crystal  space group  system  method  remark  result
1T-SnSe₂  -  substitutional Bi impurity at the Se site, substituted fraction x = 1/18  r2SCAN+D3(BJ)  -  substitution energy 1.85 eV
intermetallic CaScMg₄Cu₄  No. 2  -  MACE-MPA-0 (machine-learned potential)  -  shear modulus (Hill average) 16.31 GPa; Young's modulus (Hill average) 43.92 GPa; highest zone-centre vibration of the computed cell 244.6 cm⁻¹; Poisson's ratio (Hill average) 0.346; longitudinal speed of sound in a polycrystal 4.401 km/s; transverse speed of sound in a polycrystal 2.135 km/s
Mo₃VS₅Se₃  No. 156  neutral vacant Mo site (site 1 of 3), supercell of 36 atoms  rVV10  -  density of states within about 0.4 eV of the Fermi level 0.338 states/eV per atom; spin polarisation near the Fermi level -12.85 %; net spin moment of the cell 2.538 μB; largest spin moment on one atom 0.770 μB
Ca3IrIn3Ge2  P-62m  (10-10) surface, 6.3 Å film  r²SCAN  -  mean distance to the nearest neighbour 2.888 Å; distance between the film's outermost nuclei 5.134 Å; shortest distance between two atoms 2.821 Å
vanadium platinum sulfide VPtS₄  No. 12  -  r2SCAN+rVV10  -  formation energy -0.79 eV/atom
Ca₄SmB₃O₁₀  No. 8  -  HSE06  doubtful  calculated widest gap near the Fermi level 4.478 eV
scandium antimonide ScSb  No. 194  (112̄0) facet, slab thickness = 6.1 Å  r²SCAN  -  mean distance to the nearest neighbour 2.823 Å; distance between the film's outermost nuclei 4.382 Å; shortest distance between two atoms 2.804 Å
iridium germanide IrGe₄  No. 152  substitutional Ag impurity at the Ir site, substituted fraction x = 1/6  AM05  doubtful: it includes the strain energy of another functional's geometry  substitution energy 2.28 eV